| formula | case | method | nearest molecule-to-inhibitor H-H distance [Å] | precursor Ru height relative to the top of the undisturbed layer (highest heavy atom) [Å] | total Bader charge of the adsorbed molecule [e] |
|---|---|---|---|---|---|
| clean W(110) | bis(ethylcyclopentadienyl)ruthenium adsorbed on a full inhibitor layer of butanethiol (bound by BuSH → C4H9S* + ½ H2; 6.1 per nm²), 1.48 nm² periodic slab model | r2SCAN+rVV10 | 2.20 | 4.0 | 0.00 |
| clean Ru(0001) | bis(ethylcyclopentadienyl)ruthenium adsorbed on a full inhibitor layer of octylphosphonic acid (bound by OctPO3H2 → PC8H18O3* + ½ H2; 5.7 per nm²), 1.57 nm² periodic slab model | r2SCAN+rVV10 | 2.22 | 3.9 | 0.01 |